First-principles data

LDA predicts that Ca3Pt2Au (P4/mmm) has an electronic density of states near the Fermi level (within about 0.2 eV) of 0.361 states/eV per atom.

rev-vdW-DF2 predicts that orthorhombic SrSiSn3 (Fmm2) (remark: doubtful) has an electronic density of states near the Fermi level (within about 0.2 eV) of 0.415 states/eV per atom.

r²SCAN predicts that Pt2AgAu5 (I4/mmm) (-3% uniaxial strain along [110], other dimensions held) has an electronic density of states near the Fermi level (within about 0.2 eV) of 0.372 states/eV per atom, a strain energy per atom of 9.585 meV atom⁻¹ and a stress along the uniaxial loading direction (positive for tension) of -6.313 GPa.

r2SCAN+SOC gives ScMg6Y (P4/mmm) an electronic density of states near the Fermi level (within about 0.2 eV) of 0.852 states/eV per atom.

LDA predicts that rhombohedral SnLiP (R-3m) has an electronic density of states near the Fermi level (within about 0.2 eV) of 0.103 states/eV per atom.

PBEsol predicts that tetragonal Al5RhW4 (P4/m) (in the Ru4RhAl5 lattice) has an electronic density of states near the Fermi level (within about 0.2 eV) of 0.573 states/eV per atom.

r²SCAN predicts that GaAl3N3P (Cm) (+1.5% biaxial strain in the (010) plane) has an electronic density of states near the Fermi level (within about 0.2 eV) of 0.044 states/eV per atom, a strain energy per atom of 5.421 meV atom⁻¹ and a mean in-plane normal stress in the tension-positive convention of 4.330 GPa.

PBEsol predicts that V3Ag (Pm-3n) has an electronic density of states near the Fermi level (within about 0.2 eV) of 1.585 states/eV per atom, a spin polarization around the Fermi energy of 15.57 %, a VRH shear modulus G of 60.36 GPa, a Young's modulus (Voigt–Reuss–Hill average) of 163.6 GPa, a second-order elastic constant C11 of 321.1 GPa and a second-order elastic constant C12 of 121.1 GPa.

HSE06 gives orthorhombic NiCo4 (Immm) ((100)-plane biaxial strain: +2.4%, cell clamped out of plane) an electronic density of states near the Fermi level (within about 0.2 eV) of 0.270 states/eV per atom, a spin polarization around the Fermi energy of -10.48 %, a largest atomic spin magnetic moment of 2.229 Bohr magnetons, a strain energy per atom of -0.017 meV atom⁻¹ and a mean in-plane normal stress in the tension-positive convention of 7.203 GPa.

r²SCAN predicts that tetragonal AuNiHf2 (P4mm) has an electronic density of states near the Fermi level (within about 0.2 eV) of 0.576 states/eV per atom, a mean carrier speed at the Fermi energy of 4.119 10⁵ m/s, an isotropically averaged Drude plasma energy of 4.131 eV, an intraband plasma frequency ωp (E ∥ ab) of 4.284 eV, an intraband plasma frequency ωp (E ∥ c) of 3.807 eV and a direction-averaged ρλ of 13.35 10⁻¹⁶ Ω m².

r²SCAN gives orthorhombic IrTi3 (Cmcm) an electronic density of states near the Fermi level (within about 0.2 eV) of 0.789 states/eV per atom.

PBEsol gives CuGe2As3 (Imm2) an electronic density of states near the Fermi level (within about 0.2 eV) of 0.117 states/eV per atom, a VRH shear modulus G of 36.60 GPa, a Young's modulus (Voigt–Reuss–Hill average) of 93.87 GPa, a ν (Hill average) of 0.282, a polycrystalline P-wave velocity of 4.690 km/s and a S-wave velocity of the polycrystalline material of 2.582 km/s.

PBEsol gives monoclinic TaF2Cl2 (P2/c) (at 4.5 GPa) an electronic density of states near the Fermi level (within about 0.2 eV) of 0.412 states/eV per atom.

r²SCAN gives orthorhombic AlMo (Pmma) an electronic density of states near the Fermi level (within about 0.2 eV) of 0.535 states/eV per atom, a mean carrier speed at the Fermi energy of 5.635 10⁵ m/s, an isotropically averaged Drude plasma energy of 5.917 eV and a direction-averaged ρλ of 9.047 10⁻¹⁶ Ω m².

HSE12s predicts that cubic In2LiPd (Fm-3m) has an electronic density of states near the Fermi level (within about 0.2 eV) of 0.216 states/eV per atom and a mean carrier speed at the Fermi energy of 12.87 10⁵ m/s.

r2SCAN-L gives cubic InRhRuTi (F-43m) an electronic density of states near the Fermi level (within about 0.2 eV) of 0.155 states/eV per atom and a mean carrier speed at the Fermi energy of 3.232 10⁵ m/s.

HSEsol predicts that orthorhombic Y3SbTe2 (Immm) has an electronic density of states near the Fermi level (within about 0.2 eV) of 0.388 states/eV per atom.

PBEsol gives tetragonal Ni2PtMo (I4/mmm) an electronic density of states near the Fermi level (within about 0.2 eV) of 0.795 states/eV per atom, a mean carrier speed at the Fermi energy of 3.471 10⁵ m/s, a VRH shear modulus G of 105.8 GPa, a Young's modulus (Voigt–Reuss–Hill average) of 280.7 GPa, an isotropically averaged Drude plasma energy of 4.949 eV and an intraband plasma frequency ωp (E ∥ ab) of 5.719 eV.

LDA predicts that YZrPSe (R3m) has an electronic density of states near the Fermi level (within about 0.2 eV) of 0.305 states/eV per atom and a mean carrier speed at the Fermi energy of 3.463 10⁵ m/s.

PBEsol+SOC gives tetragonal AgCoV4 (P4/mmm) an electronic density of states near the Fermi level (within about 0.2 eV) of 1.138 states/eV per atom.

r²SCAN predicts that TaMn3Ge2C2 (P3m1) has an electronic density of states near the Fermi level (within about 0.2 eV) of 0.330 states/eV per atom, a spin polarization around the Fermi energy of -35.79 % and a largest atomic spin magnetic moment of 2.438 Bohr magnetons.

vdW-DF-cx gives trigonal SnTaZrSe6 (P3m1) an electronic density of states near the Fermi level (within about 0.2 eV) of 0.305 states/eV per atom.

HSE06 predicts that chalcopyrite TlCuTe2 has an electronic density of states near the Fermi level (within about 0.2 eV) of 0.015 states/eV per atom.

HSE06 predicts that hexagonal Co3YB2 (P6/mmm) (in the ScCo3B2 lattice) has an electronic density of states near the Fermi level (within about 0.2 eV) of 0.178 states/eV per atom, a spin polarization around the Fermi energy of 11.64 % and a largest atomic spin magnetic moment of 0.467 Bohr magnetons.

PBEsol gives orthorhombic MoTi2 (Fmmm) (in the V2Mo lattice) an electronic density of states near the Fermi level (within about 0.2 eV) of 1.409 states/eV per atom, a mean carrier speed at the Fermi energy of 3.175 10⁵ m/s, an isotropically averaged Drude plasma energy of 6.376 eV and a direction-averaged ρλ of 5.267 10⁻¹⁶ Ω m².

HSE12s+SOC predicts that orthorhombic Pd2WTi3 (Cmmm) (at 1.5 GPa) has an electronic density of states near the Fermi level (within about 0.2 eV) of 0.728 states/eV per atom.

r²SCAN predicts that LaIrZn (P-6m2) (+2.4% uniaxial strain along [1-100]) has an electronic density of states near the Fermi level (within about 0.2 eV) of 0.466 states/eV per atom, a mean carrier speed at the Fermi energy of 4.304 10⁵ m/s, a strain energy per atom of -0.394 meV atom⁻¹ and a stress along the uniaxial loading direction (positive for tension) of -0.674 GPa.

MS2 predicts that tetragonal Ti4N3 (I4/mmm) has an electronic density of states near the Fermi level (within about 0.2 eV) of 0.518 states/eV per atom.

LDA predicts that CaAlAs (I4/mmm) has an electronic density of states near the Fermi level (within about 0.2 eV) of 0.475 states/eV per atom.

HSE03 gives tetragonal ZrCo2Ge2 (I4/mmm) ((110) plane strained biaxially by -1.6%) an electronic density of states near the Fermi level (within about 0.2 eV) of 0.350 states/eV per atom, a strain energy per atom of 9.000 meV atom⁻¹ and a mean in-plane normal stress in the tension-positive convention of -6.501 GPa.

WC gives Sr2NiCuSb2 (P-6m2) an electronic density of states near the Fermi level (within about 0.2 eV) of 0.559 states/eV per atom.

PBEsol predicts that cubic SnCo2Mn (Fm-3m) (uniaxial strain ∥ [110]: +3%, transverse dimensions constant) has an electronic density of states near the Fermi level (within about 0.2 eV) of 0.355 states/eV per atom, a mean carrier speed at the Fermi energy of 5.073 10⁵ m/s, a spin polarization around the Fermi energy of 75.51 %, a largest atomic spin magnetic moment of 3.184 Bohr magnetons, a strain energy per atom of 11.12 meV atom⁻¹ and a stress along the uniaxial loading direction (positive for tension) of 8.914 GPa. In the lab, unstrained SnCo2Mn (L2_1, Fm-3m) shows an ordered moment of 3.6 μB (for Mn).